amorphous HfO₂ with 6.7 OH/nm², reaction O-[C2H6ClSi]* + HfCl4 → O-HfCl3* + [C2H6ClSi]Cl at a full inhibitor layer of dichlorodimethylsilane (bound by SiMe2Cl2 + H* → SiC2H6Cl* + HCl; 3.3 per nm²), cell footprint 1.19 nm², gas pressure set to 10 Pa by transition-state theory on optB88-vdW//r2SCAN+rVV10 (remark: not checked against measurements; from a constrained structure, not a true saddle; one patch of a glass that a learned potential made; with estimated vibrations) -> log10 of the first-order rate constant for reaction of the adsorbed species, in s⁻¹, at 250 °C -9.8
clean W(110) surface, tris(methylcyclopentadienyl)yttrium adsorbed, 1.13 nm² of surface per supercell by transition-state theory on optB88-vdW//r2SCAN+rVV10 (remark: not checked against measurements; crowded by its periodic images; the adsorbed molecule has a nearly broken bond) -> molecular desorption activation energy from the local Arrhenius slope at 250 °C 3.26 eV, log10[k_des,mol (s⁻¹)] at 150 °C -18.7, log10[k_des,mol (s⁻¹)] at 250 °C -11.2, log10[k_des,mol (s⁻¹)] at 350 °C -6.2, log10[k_des,mol (s⁻¹)] at 450 °C -2.6
bare Ru(0001), (tert-butylimido)tris(dimethylamido)tantalum adsorbed on a full inhibitor layer of (dimethylamino)trimethylsilane (bound by SiMe3(NMe2) → SiC5H14N* + ½ H2; 1.9 per nm²), 1.57 nm² cell, gas at 10 Pa by transition-state theory on rev-vdW-DF2//r2SCAN+rVV10 (remark: not checked against measurements; with estimated vibrations) -> log10 of the fractional coverage of physisorbed or chemisorbed intact molecules in equilibrium with the gas at 250 °C, not counting reactions -10.4
non-crystalline SiO₂ with an areal fluorine density of 4.1 atoms nm⁻², reaction MoOCl4 → MoOCl3* + Cl* (opening one of the surface's Si-O bonds), 1.45 nm² of surface per supercell by rev-vdW-DF2//r2SCAN+rVV10 (remark: not checked against measurements; one patch of a glass that a learned potential made; the slab has a lower form) -> reaction energy to the adsorbed products, relative to the separated reactants -0.35 eV